DFT results

[PET-OMat-S (machine-learned potential)] Li2Pb in Fd-3m, no. 227 (remark: without LO-TO splitting): maximum zone-center phonon frequency (no LO-TO splitting) = 449 cm-1
[DFT-PBEsol] CuPt-ordered GaAlAs2: cell length a = 4.022 Å, c lattice constant = 19.70 Å, calculated density = 4.450 g/cm3, nearest-neighbor distance averaged over all atoms = 2.461 Å
[r2SCAN+D4] In3P2As in I-4m2, no. 119 (remark: without LO-TO splitting): maximum zone-center phonon frequency (no LO-TO splitting) = 325 cm-1
[DFT (LDA)] ZrHfO4 in P21/c, no. 14 (remark: doubtful: it includes the strain energy of another functional's geometry): heat of formation = -3.86 eV atom⁻¹
[DFT-PBE] WMoTe4, nanosheet, both in-plane lattice constants changed by +0.8% (remark: doubtful: the k-points may have missed a band edge, or a crossing of bands): ionisation energy = 4.78 eV
[PBEsol+D3(BJ)] In4SbAs3 in P-43m: K0 = 56 GPa
[HSEsol] PbCaTi2O6 in P4/mmm, no. 123, under 4.5 GPa: calculated direct band gap = 3.412 eV
[mBJ] InAlO3 in R32, no. 155, -2.25% (11-20) biaxial strain: electron band mass = 0.35 m_0
[DFT-PBE] Pb3HfSn2O9 in P4/mmm, no. 123, under 2.5 GPa: cell length a = 4.122 Å, c lattice constant = 12.29 Å, calculated density = 9.397 g/cm3, nearest-neighbor distance averaged over all atoms = 2.221 Å, minimum distance from Sn to its nearest neighbors = 2.037 Å, distance from Sn to its farthest first-shell neighbor = 2.061 Å
[DFT (LDA)] TiCr2NbO8 in Cmmm, no. 65, in the unit cell of TiRu2NbO8: density of electronic states g(E) within roughly 0.4 eV on either side of the Fermi level = 0.318 states/eV per atom, spin polarization P close to the Fermi level = 98.16 %, largest local magnetic moment (spin contribution) = 2.384 Bohr magnetons
[HSE06@PBE] Pb2ZrSnO6 in Amm2, -2% biaxial strain in the (001) plane: calculated direct band gap = 3.416 eV
[GLLB-SC] HfZrCl8 in P2, no. 3: calculated E_gap = 6.06 eV